{"compound": "bare InAs(110)", "system": "surface As atom (bonded to 3 In, and to In of the adsorbate; 0.3 Å below the adsorbate-free surface's top heavy atom) beside the adsorbed product of the step InMe3 → InMe2* + Me*, coverage 0.64 per nm²", "method": "PBEsol ΔSCF on r2SCAN+rVV10 geometries", "remark": "its lab check passed, but had no case like this; its calibration, in a metal, may not carry over; the product may have lower forms", "E_B(As 3d5/2) (adsorbate-free surface E_vac = 0, calibrated to one experimental line) [eV]": 45.58}
{"compound": "clean (110)-oriented In0.5Ga0.5As surface", "system": "surface As atom (bonded to 2 In, and to O of the adsorbate; 0.2 Å above the adsorbate-free surface's top heavy atom) beside adsorbed atomic O, surface coverage 0.69 nm⁻²", "method": "PBEsol ΔSCF on r2SCAN+rVV10 geometries", "remark": "its lab check passed, but had no case like this; the alloy is an ordered stand-in; its calibration, in a metal, may not carry over; a bond of the surface opens", "E_B(As 3d5/2) (adsorbate-free surface E_vac = 0, calibrated to one experimental line) [eV]": 46.16}